First-principles data

Within r2SCAN, S substituting for Si at the coincidence interface of C54 TiSi2(001) with bcc Ta(110) (one solute atom per 1.18 nm², matched at 6:15 surface cells, rotated by 10.7°, Ta strained by 1.6% and 0.2%, with a the shortest axis and c the longest) (remark: not checked against measurements; an idealized interface, with no sites tried inside the Ta; the conductor would break within itself first) is found to have a free-surface segregation energy from a substitutional site in bulk TiSi2 (negative if bound) (solute on the Ta fracture surface) of -2.53 eV. Within r2SCAN, C substituting for Si at the coincidence interface of C54 TiSi2(001) with Si-terminated 3C-SiC(111) (one solute atom per 0.59 nm², matched at 3:7 surface cells, rotated by 10.7°, SiC strained by 1.6% and 1%, with a the shortest axis and c the longest) (remark: not checked against measurements; an idealized interface, with no sites tried inside the SiC; includes a transfer of charge that parted faces wouldn't have) is found to have an energy change on moving a substitutional solute atom from bulk TiSi2 to the SiC fracture surface of -0.99 eV. Ti substituting for Si at the metastable form of the coincidence interface of C54 TiSi2(001) with N-terminated wurtzite AlN(000-1) (one antisite atom per 0.79 nm², matched at 4:9 surface cells, rotated by 0.1°, AlN strained by 2.5% and 1.9%, with a the shortest axis and c the longest) was studied in r2SCAN (remark: not checked against measurements; an idealized interface, with no sites tried inside the AlN; the clean interface may be only metastable; the fracture surfaces are metastable; the conductor would break within itself first; includes a transfer of charge that parted faces wouldn't have), where its free-surface segregation energy from a substitutional site in bulk TiSi2 (negative if bound) (antisite atom on the AlN fracture surface) equals -5.33 eV. Al substituting for Ti at the coincidence interface of C54 TiSi2(001) with two sheets of graphene (one solute atom per 0.59 nm², matched at 1:4 surface cells, rotated by 0.1°, graphene strained by -2.8% and -3.4%, with a the shortest axis and c the longest) was studied in r2SCAN+rVV10 (remark: not checked against measurements; an idealized interface, with no sites tried inside the graphene), where its E_seg^FS, substitutional solute from bulk TiSi2 to the TiSi2 fracture surface (negative = bound) equals -2.36 eV. Within r2SCAN, Ti substituting for Si at the coincidence interface of C54 TiSi2(001) with Ru(0001) (one antisite atom per 0.79 nm², matched at 1:3 surface cells, rotated by 29.9°, Ru strained by 2% and 1.4%, with a the shortest axis and c the longest) (remark: not checked against measurements; an idealized interface, with no sites tried inside the Ru; the conductor would break within itself first) is found to have a free-surface segregation energy from a substitutional site in bulk TiSi2 (negative if bound) (antisite atom on the Ru fracture surface) of -0.94 eV.